Simulation summary

## Zr2TiSn2Se10 [C2/m], 2D form, 1 monolayer
rVV10 results
energy of cleavage: 0.38 J/m^2